DFT results

According to HSE06//r2SCAN+rVV10, the removal of one surface atom as GeH(g) on H-terminated Ge(100)-(2×1) (one H on each dimer atom) after adsorption of 6.3 O per nm² (1.28 nm² supercell) (remark: not checked against measurements; a rebuilt layer, which a real surface needn't reach; an upper bound) has a removal energy at the easiest site found, with any ligands taken from the surface of 4.95 eV.
According to r²SCAN, the fcc Cu Σ5(210)[001] symmetric tilt grain boundary with substitutional W (1 W per 0.14 nm² of GB, tension ⊥ GB, 0 K, fixed lateral cell, 30-site bicrystal, min. lateral size 3.6 Å, GB–GB distance 12 Å, ε = 0 at the clean bicrystal's length) has a length of the most elongated Cu–Cu bond at the maximum stress of 3.33 angstrom, a largest inscribed-sphere radius at maximum stress, to the nearest nucleus of 2.2 angstrom and a largest lateral slip between neighbouring atoms at the highest stress of 0.1 angstrom.
At the HISS level, N on Si's site with added H near the interface of pseudomorphic Si0.75Ge0.25 on Si(001) (7.2 Å from interface 1 on the Si side) (remark: one site in one model; not checked against measurements) shows a binding energy of H relative to a free H atom (positive if bound), charge state 0 before and after binding of 2.99 eV, a H BE w.r.t. isolated atom (Fermi level at Si$_{0.75}$Ge$_{0.25}$ VB maximum, positive = bound) of 2.77 eV, an E$_{bind}$(H) (isolated-atom reference, exothermic positive, E$_F$ at midgap of Si$_{0.75}$Ge$_{0.25}$) of 2.99 eV and an E$_{bind}$(H) (isolated-atom reference, exothermic positive, E$_F$ = E$_{CBM}$ of Si$_{0.75}$Ge$_{0.25}$) of 2.74 eV.
According to PBEsol on HSE06 geometries, Si substituting for Hf paired with W substituting for Hf in ordered Hf$_{0.5}$Zr$_{0.5}$O$_2$ in No. 7 (polar orthorhombic phase, Hf and Zr in alternate (001) planes, charge 0, spin 1, about C1 symmetry, nucleus: O with 1 W at 2.08 Å, 2 Zr at 2.15 to 2.23 Å and 1 Hf at 2.24 Å, 2.08 Å from the atom with the most spin) (remark: the sign means little, as η is near 1) has an e²qQ/h for ¹⁷O of 1.41 MHz.
At the r2SCAN+rVV10 level, the etch step (*O)SiF3 + H2O(g) → *OH + SiF3(OH)(g) (H2O breaking the last Si-O back bond; once the site has reacted with 2 HF) on α-cristobalite SiO2(101) with 4.9 NH2 per nm² (1.63 nm² cell) (remark: the surface is metastable, as it has a lower form; charges from the smooth valence density) shows a Bader charge of the reacting Si atom at the transition state of 3.28 e and a Bader charge of the reacting H atom at the transition state of 0.65 e.
At the LC-ωPBE-D3(BJ)/SMD//B3LYP-D4 level, the combined attack of HF and H$_3$O⁺ on an In(OH)$_2$(H$_2$O)-OIn(OH)$_2$(H$_2$O) cluster representing In$_2$O$_3$ with In–O bond rupture in aqueous medium (microsolvated by 3 additional H2O, c(preassociated etchant) = 1 mol/L, entering ligand first adds to the metal center) (remark: this method missed its lab check; the change with temperature is unreliable; a structure keeps a stray imaginary mode; the metal has fewer neighbors than in many solids, so may react far more easily than its film; the metal may hold too few waters; ωB97M-V's barriers on metals are below measured ones; forms with a further bridge, which can be much lower, were left out) shows a log10 of the pseudo-first-order Eyring rate constant per bond in s⁻¹ at 80 °C and 1 mol/L preassociated etchant of 6.4.
At the r²SCAN level, a (001) slab of TiGe$_2$ (titanium germanide) in No. 70 (C54 structure, axes b < a < c, 17.5 Å slab, cut between atomic planes 2.19 Å apart, with Ti and Ge outermost on both sides, reconstructed in a cell of 5.04 × 8.63 Å, for the outermost Ge atom) (remark: the slab may have begun to change phase, so it may depend on the thickness) shows a Bader charge of -0.78 e and a shortest Ge-Ge interatomic distance of 2.404 angstrom.
According to r2SCAN+rVV10, a Se vacancy near the amorphous Al$_2$O$_3$/monolayer WSe$_2$ interface (depth 1.5 Å in the WSe$_2$ monolayer from interface 2, 3 W neighbours) (remark: one site in one model; one charge is only metastable; not converged with the cell's size; the same calculation in HSE06 missed its lab check) has an E$_t$ − E$_V$ (-1/-2, ML WSe$_2$) of 1.53 eV.
According to r2SCAN ΔSCF on r2SCAN+rVV10 geometries, a surface Ru atom (bonded to H and 9 Ru; level with the adsorbate-free surface's top heavy atom) beside intact adsorbed Zr(NEtMe)4 on Ru(0001) (clean surface) (0.63 nm⁻² coverage) (remark: its lab check passed, but had no case like this) has a Ru 3d5/2 core-level binding energy (CLBE, Fermi-level reference, aligned to one measured peak) of 279.68 eV, a binding energy offset of the ruthenium 3d5/2 photoemission peak from the substrate's own peak of -0.32 eV, a ΔBE_initial(Ru 3d5/2) vs. substrate peak of -0.27 eV and a final-state term of ΔE$_B$(Ru 3d5/2) relative to the substrate peak of -0.05 eV.
According to r²SCAN, an O atom (bonded to 4 In; 3.81 Å from the defect) at an O vacancy holding one H (charge +1; as H on metal; the missing O was bonded to 4 In; nearest metals In at 2.2 Å, In at 2.3 Å, In at 2.3 Å, In at 2.6 Å and In at 3.9 Å) in In$_2$O$_3$ in the amorphous phase (remark: such values missed their lab check; a learned potential made the glass; the sign means little, as η is near 1) has a ¹⁷O quadrupolar coupling constant C_Q of -2.71 MHz and a quadrupolar asymmetry of 0.99.
At the RPBE + harmonic transition-state theory on rescaled r2SCAN geometries and vibrations level, a single C atom inserted into amorphous Ru$_{72}$B$_{28}$ (averaged over structural models, excluding tunneling) (remark: not checked against measurements; a site's energy may be too low, if the glass itself settled; a most stable site has a host atom moved to another place, and a lower one may have been missed; for H in metallic glasses such barriers are mostly above the measured ones; a learned potential made the glass; may be off by several orders of magnitude) shows a base-10 logarithm of the diffusivity in m²/s at 25 °C of -32.9, a base-10 logarithm of the diffusivity in m²/s at 100 °C of -27.6 and a base-10 logarithm of the diffusivity in m²/s at 400 °C of -18.2.
At the optB86b-vdW on r2SCAN geometries level, Sb solute in Ni-Al compound Ni$_2$Al$_3$ in No. 164 (element-rich limits at μ$_i$ = μ$_i$(pure element) or where a vacancy formation energy reaches zero, other compounds neglected) (remark: the same calculation in r2SCAN missed its lab check; this route is in doubt) shows an equilibrium E$_a$ for Al-vacancy-assisted diffusion from the ground-state site, Ni-rich of 2.41 eV and a Q (V_Al mechanism, equilibrium, Al-rich, from the most stable site) of 3.44 eV.
According to r²SCAN, an O atom (bonded to 3 Ga; to 3 Ga and 1 Zn without the defect; 2.34 Å from the defect) at an O vacancy (charge 0; the missing O was bonded to 1 Ga and 3 Zn; nearest metals Zn at 1.5 Å, Ga at 2.2 Å, Zn at 2.4 Å, Zn at 2.6 Å and Ga at 3.1 Å) in amorphous In-Ga-Zn oxide (In:Ga:Zn = 1:3:6) (remark: such values missed their lab check; a learned potential made the glass; it may ionize in a larger cell) has a ¹⁷O quadrupolar coupling constant C_Q of 5.86 MHz and a quadrupolar asymmetry of 0.21.
According to harmonic transition-state theory on rev-vdW-DF2, the reaction SiCl$_3$OC(CH$_3$)(CHC(CH$_3$)(O))* → SiCl$_2$OC(CH$_3$)(CHC(CH$_3$)(O))* + Cl* on Ni/Si-terminated NiSi(010) (axes b < a < c) (remark: this method missed its lab check on barriers) has a 300 °C reverse rate constant per site at unit coverages, log10(k/s⁻¹) of -2.9 and a reactive sticking coefficient at 300 °C (log10) of 0.0.
According to r²SCAN, Mg substituting for Zn paired with a vacancy on the Zn sublattice in InGaZnO$_4$ (indium gallium zinc oxide) in No. 10 (cation-ordered cell, M = 1 μB at charge -1, M = 0 μB at charge -2) (remark: one charge is never the lowest (negative U); such values missed their lab check) has an effective vibrational energy ħΩ of the charge -1 state along the -1/-2 configuration coordinate of 25 meV, a relaxation energy in charge state -2, from the equilibrium geometry of charge state -1 of 0.41 eV, a HR factor, q = -2, starting at the q = -1 geometry of 8.3, an effective vibrational energy ħΩ of the charge -2 state along the -1/-2 configuration coordinate of 32 meV and a free-to-bound emission linewidth at 0 K (electron capture in charge state -1) of 0.37 eV.
At the r²SCAN level, F on O's site next to Na on Zn's site in wurtzite ZnO in P63mc (charge 0, Cs symmetry, atom: the defect's F, with 3 Zn and 1 Na as neighbours) shows a largest principal self-force constant with all other atoms frozen of 5.98 eV/Å², a middle eigenvalue of the on-site force-constant matrix with all other atoms held fixed of 5.49 eV/Å² and an on-site IFC (softest axis, other atoms fixed) of 5.05 eV/Å².
At the ωB97X-D3(BJ) level, the gas-phase reaction GeCl$_4$ + CH$_3$CH(CH$_3$)OH → GeCl$_3$OCH(CH$_3$)$_2$ + HCl shows a length of the newly formed Ge–O bond in the first product of 1.73 angstrom, a Ge–O Mayer bond order in the first product (new bond) of 1.12, a charge on Ge in the first product from Hirshfeld population analysis of 0.48 e, a length of the new hydrogen–chlorine bond in the second reaction product of 1.28 angstrom and a Mayer's bond order for the new hydrogen-chlorine bond in the second-listed product of 0.99.
According to transition-state theory on r2SCAN+rVV10, the reaction Si-O + H2S → Si-SH + H-O of one molecule with one Si-O bond in Si$_{30}$C$_{10}$O$_{55}$H$_{30}$ model of organosilicate glass (SiCOH) with a methyl-to-silicon ratio of 1:3 (attack at Si bearing 3 O and 1 C, leaving O attached to 2 Si with a bond angle of 151°, at one 1.63 Å bond selected for a low-energy product) (remark: not checked against measurements; the glass is a bond-switching model; no tunnelling or back reaction) has a log₁₀ A (pre-exponential factor A in s⁻¹, with zero-point correction, 25 °C) of 13.4, a log10 rate coefficient (s⁻¹, molecule already at the bond, 400 °C) of 0.7, a base-10 logarithm of the per-bond reaction rate in s⁻¹ under equilibrium with the gas phase (p = 1 bar, T = 400 °C) of -7.6, a log₁₀ A (pre-exponential factor A in s⁻¹, with zero-point correction, 400 °C) of 12.7, a log10 rate coefficient (s⁻¹, molecule already at the bond, 900 °C) of 5.6 and a base-10 logarithm of the per-bond reaction rate in s⁻¹ under equilibrium with the gas phase (p = 1 bar, T = 900 °C) of -2.0.
According to r²SCAN, an O atom (bonded to 3 Ga at 1.83 to 2.04 Å) in Ga$_2$O$_3$ in the amorphous phase (quenched sample no. 8, free of defects) (remark: such values missed their lab check; a learned potential made the glass) has a ¹⁷O quadrupolar coupling constant C_Q of 5.35 MHz and a quadrupolar asymmetry of 0.43.
According to TASK, H_i close to the Si(001)–HfSiO$_4$ boundary (0.2 Å into the amorphous HfSiO4 from interface 1, the upper (001) face of Si against HfSiO4, bonded to 1 Hf + 1 Si at charge +1, bonded to 1 Si at charge -1) (remark: one site in one model; includes a wider rearrangement of the stack; not converged with the cell's size; the same calculation in HSE06 missed its lab check) has a (+1/-1) charge transition level above the Si VBM of 0.94 eV.
At the r²SCAN level, Al substituting for Si paired with interstitial C in 4H-SiC in No. 186 (most stable configuration of each charge state) (remark: its two charges lie on unlike sites or axes; not checked against measurements) shows a (+1/0) defect level above the top of the valence band of 1.13 eV, a pressure coefficient of the (+1/0) transition level relative to the valence band maximum of 0 meV/GPa and a pressure coefficient of E$_C$ − ε(+1/0) of 3 meV/GPa.
According to transition-state theory with Eckart tunneling on PW6B95-D3(BJ)//ωB97X-D3(BJ), the gas-phase abstraction Ru(chd)(CO)3 + Br → Ru(cyclo[CH2CHCHCHCHCH])(CO)3 + HBr (chd: 1,3-cyclohexadiene) (remark: not checked against measurements; overstated, as the saddle lies below the reactants) has a log10 rate constant (cm3 molecule-1 s-1, 100 °C, high-P limit) of -9.7, a log10 rate constant (cm3 molecule-1 s-1, 200 °C, high-P limit) of -9.9, a log10 rate constant (cm3 molecule-1 s-1, 300 °C, high-P limit) of -10.1 and a log10 rate constant (cm3 molecule-1 s-1, 400 °C, high-P limit) of -10.3.
At the HSE06 on r2SCAN geometries level, an O atom (neighbours Ga at 1.91 Å (which has 3 O), Zn at 2.06 Å (4 O), In at 2.11 Å (5 O), In at 2.34 Å (6 O); 3.21 Å from the defect) at interstitial H (charge -1; as H on metal; nearest metals Ga at 1.6 Å, Zn at 1.8 Å, In at 2.5 Å, Zn at 2.7 Å and Ga at 3.1 Å) in amorphous In-Ga-Zn oxide (In:Ga:Zn = 4:1:1) (remark: such values missed their lab check; a learned potential made the glass; usually not the lowest form at this charge; includes a lasting rearrangement of the glass) shows a ¹⁷O quadrupolar coupling constant C_Q of 2.76 MHz and a quadrupolar asymmetry of 0.74.
According to r²SCAN, wurtzite CdS (P63mc) with In on 2.78% of the Cd sites (5.5×10²⁰ cm⁻³) (periodic array of neutral dopants, at the undoped r2SCAN+rVV10 lattice) (remark: the same calculation in HSE06 missed its lab check) has a SOC-induced change in the optical effective mass (undoped host, rigid-band approximation, same electron concentration) of 0.0 %.